Calculated properties

ordered Ge0.5Si0.5C [P-4m2]; DFT (LDA); formation energy: 0.1 eV/atom
Pb2SnTiO6 [I4/m]; DFT-PBE; formation energy: -1.8 eV/atom
GeSi11 [Pmm2]; optB88-vdW; formation energy: 0.0 eV/atom
WTiO4 [Cmmm]; DFT (LDA); formation energy: -2.8 eV/atom
IrCu [Pm-3m]; PET-OMAD-S (machine-learned potential); formation energy: 0.3 eV/atom
cadmium chloride [R-3m]; MACE-MPA-0+D3(BJ) (machine-learned potential); formation energy: -1.3 eV/atom; vs measured: formation enthalpy = -391.5 kJ/mol (C19, 298.15 K)
alpha-nickel(II) sulfide [P63/mmc], P63mc before relaxation; RPBE (remark: doubtful: it includes the strain energy of another functional's geometry); formation energy: -0.2 eV/atom; vs measured: formation enthalpy = -92.8 kJ/mol (NiAs type, 298 K)
Sr2TiSnO6 [Fm-3m]; DFT-PBEsol; formation energy: -2.8 eV/atom
Cd3ZnSe2Te2 [P3m1]; SevenNet-l3i5+D3(BJ) (machine-learned potential); formation energy: -0.5 eV/atom
Nb3Ga2 [P4/mbm]; DFT-PBEsol; formation energy: -0.4 eV/atom
ordered NbW0.5Mo0.5 [Cmm2]; PET-MAD-S 1.6 (machine-learned potential); formation energy: 0.0 eV/atom
AgPAsI [Pmm2]; r2SCAN+rVV10 (remark: doubtful: it includes the strain energy of another functional's geometry); formation energy: 0.3 eV/atom